Task: estimate the GGA-PBEsol result for GeMgN2 (No. 187).
Answer: formation enthalpy -0.23 eV per atom

Task: estimate the GGA-PBEsol result for SiZr3 (No. 86).
Answer: formation enthalpy -0.62 eV per atom
Experimentally, it has a formation enthalpy of -52 kcal/mol (single crystal, 298.15 K).

Q: What does LAK give for W3CrO12 (P4/mmm)?
A: The computed VBM–CBM gap is 0.00 eV.

Q: What does r²SCAN+rVV10 give for Cd2PbS3 (No. 9) (uniaxial strain ∥ [010]: -2.4%)?
A: The computed minimum direct band gap is 2.329 eV.

Q: What does GGA-PBE give for HT-clinoenstatite MgO3Si (biaxial ε∥ = +1.5%, (001) plane)?
A: The distance from Si to its farthest first-shell neighbor is 1.681 Å and the ε⊥ (normal to the (001) plane) is -0.888 %.

Q: What does GGA-PBE give for ordered Si0.5Ge0.5 (No. 11) (biaxial ε∥ = +1.2%, (001) plane)?
A: The mh* (harmonic average over directions) is 0.122 m₀, the strain energy is 3.391 meV atom⁻¹ and the mean in-plane stress (negative in compression) is 2.024 GPa.

Task: estimate the GGA-PBEsol result for Rb2TaNbO6 (P4/mmm).
Answer: cell volume per atom 13.1 A^3/atom

Q: What does AM05 give for BiPbSbSn (No. 160) (constrained to the PbSnAsBi lattice)?
A: The density of electronic states g(E) within roughly 0.2 eV on either side of the Fermi level is 0.269 states/eV per atom and the Fermi-surface average of vF is 6.356 10⁵ m/s.